compound, symmetry, system, method, E_vac − E_CBM [eV]
ordered Mg0.5Zn0.5Se(010) surface, No. 26, d_slab = 7.1 Å, WC, 3.66
GaAlAsSb(010) surface, No. 26, d_slab = 14.4 Å, HSE06, 4.06
perovskite strontium hafnium sulfide(100) surface, -, d_slab = 14.1 Å, r2SCAN+D3(BJ)+SOC, 4.31
AcSbOSe2, No. 129, "nanosheet, thickness 1 layer", r2SCAN+rVV10, 4.93
ZnMoF6(11-20) surface, No. 148, d_slab = 10.4 Å, HSE06, 5.82
Li2TlAsI6(11-20) surface, No. 148, d_slab = 10.8 Å, r2SCAN, 4.31
Pb4SSe2Te(11-20) surface, No. 160, d_slab = 10.8 Å, optPBE-vdW, 4.03
SrAuSbSe3(010) surface, No. 11, d_slab = 6.0 Å, r2SCAN, 3.86
CuBiSF2, Cmcm, "(110) surface, 7.3 Å film", AM05, 3.22
InPbClI2, No. 63, "nanosheet, thickness 1 layer", r2SCAN+rVV10, 3.33
AgAsO3(11-20) surface, No. 148, d_slab = 9.8 Å, HSE06, 4.76
ordered K1.5Na1.5Bi(11-20) surface, No. 156, d_slab = 5.6 Å, HSE06, 2.13